Computed values

## Y3Ni2B2N3 (space group I4/mmm, tetragonal)
DFT-r2SCAN results
incompressibility: 189 GPa

## Li3La2NpS6 (space group C2/m, monoclinic)
DFT-HSE06 results
theoretical smallest direct band-gap energy E_g,dir: 2.02 eV

## Cs2LiIr(CN)6 (space group Fm-3m)
DFT-r2SCAN results
E_f: -0.32 eV/atom

## MnPt9Ga2 (space group P4/mmm)
DFT-r2SCAN results
magnetic moment on the manganese atom: 4.09 μ_B

## HfAuAl2 (space group P4/mmm, tetragonal)
DFT-r2SCAN results
imaginary part of the interband dielectric function at 0.5 eV: 21
imaginary part of the interband dielectric function at 0.75 eV: 18
imaginary part of the interband dielectric function at 1 eV: 17
imaginary part of the interband dielectric function at 1.25 eV: 18
imaginary part of the interband dielectric function at 1.5 eV: 19
imaginary part of the interband dielectric function at 2 eV: 18

## K3CuS2 (space group R-3c, rhombohedral)
r2SCAN+rVV10 shifted to the HSE06 gap results
n_∞: 1.84
optical permittivity ε_opt: 3.37
index of refraction n for 589 nm light: 1.90
birefringence Δn at long wavelengths: 0.168
birefringence Δn at 589 nm: 0.196
constringence: 17

## TiNiAg (space group I4mm, tetragonal)
DFT-r2SCAN results
incompressibility: 150 GPa

## BaCeP2 (space group R-3m)
r2SCAN+rVV10 results
theoretical smallest direct band-gap energy E_g,dir: 0.88 eV

## Ba5PtSe4 (space group I4/mmm, tetragonal)
r2SCAN+rVV10 results
average Bader volume of Ba: 28.1 Å3
average Bader volume of Pt: 42.0 Å3
average Bader volume of Se: 42.6 Å3

## wollastonite (CaSiO3) (space group P-1, triclinic)
GW (G₀W₀@r2SCAN) results
theoretical smallest direct band-gap energy E_g,dir: 8.24 eV
quasi-particle pole strength at the valence band top: 0.80
quasiparticle weight at the conduction band minimum: 0.87

## Ca3RhGa3Ge2 (space group P-62m, hexagonal)
DFT-r2SCAN results
400–700 nm absorption cross section per volume of a sphere in water in the small-particle limit: 16 μm²/μm³
700–1350 nm absorption cross section per volume of a sphere in water in the small-particle limit: 4.9 μm²/μm³

## CeSe4Cl6 (space group P-1, triclinic)
r2SCAN+rVV10 results
effective hole mass 8° away from the [10−1] direction: 2.0 m₀
effective hole mass along a direction 16 degrees from the crystallographic b axis: 3.5 m₀
effective hole mass 17° away from the [1−11] direction: 9.4 m₀

## C3H9N9O (space group P21, monoclinic)
r2SCAN+rVV10 results
energy separation between the two highest valence bands: 0.00 eV

## CsNaPaS3 (space group P21/m, monoclinic)
DFT-HSE06 results
theoretical band gap: 2.10 eV

## RuRh5Pd2 (space group I4/mmm, tetragonal)
DFT-r2SCAN results
Ru-site V_zz: -0.72 ×10²¹ V/m²
Ru quadrupolar asymmetry parameter η_Q: 0.00
Ru quadrupolar coupling magnitude: 7.97 MHz
highest ν_NQR(Ru): 2.39 MHz
Pd-site V_zz: 1.70 ×10²¹ V/m²
Pd quadrupolar asymmetry parameter η_Q: 0.00

## Pd3Pt12Zn (space group P4/mmm, tetragonal)
DFT-r2SCAN results
V/N: 15.1 Å³ per atom